DFT results

[DFT-PBE] MgCNi3 in R-3m, N substituting for C, 1 in 7: ΔE_sub = -0.20 eV
[r²SCAN+rVV10] TiSn2SSe5 in Cm, Sb substituting for Sn (next to 1 S and 5 Se), 1 in 6 (remark: doubtful: it includes the strain energy of another functional's geometry): ΔE_sub = 0.60 eV
[PET-OMat-S (machine-learned potential)] Zr3TiN4 in R-3m, Hf substituting for Zr (site 2 of 2), 1 in 12: ΔE_sub = -0.08 eV
[DFT (LDA)] Y2Se2HI in #25, As_Se (10-fold site), substituted fraction x = 1/8 (remark: doubtful: it includes the strain energy of another functional's geometry): ΔE_sub = 2.01 eV
[DFT-PBE] Ba2NbZrO6 in #123, In_Ba, substituted fraction x = 1/8 (remark: doubtful: it includes the strain energy of another functional's geometry): ΔE_sub = 3.63 eV
[PET-OMAD-S (machine-learned potential)] Ta4SeS in P4mm, Te substituting for S, 1 in 4: ΔE_sub = 1.28 eV
[DFT-PBE] Mo3ReS8 in #25, Cl_S (site 1 of 4), substituted fraction x = 1/16 (remark: doubtful: it includes the strain energy of another functional's geometry): ΔE_sub = 0.43 eV
[MACE-MPA-0 (machine-learned potential)] Zn2C in #58, Li_Zn, substituted fraction x = 1/16: ΔE_sub = -0.90 eV
[PET-OMAD-S (machine-learned potential)] ZrAgCu4 in #216, Ta_Zr, substituted fraction x = 1/4: ΔE_sub = 1.45 eV
[optB86b-vdW] NaAg2 in #191, In_Ag, substituted fraction x = 1/18 (remark: doubtful: it includes the strain energy of another functional's geometry): ΔE_sub = -0.28 eV
[WC] YRu2Si2 in #139, Hf_Y, substituted fraction x = 1/5 (remark: doubtful: it includes the strain energy of another functional's geometry): ΔE_sub = 1.00 eV
[DFT (LDA)] BaSrRu2O6 in #38, Cl_O (site 2 of 4), substituted fraction x = 1/18 (remark: doubtful: it includes the strain energy of another functional's geometry): ΔE_sub = 2.79 eV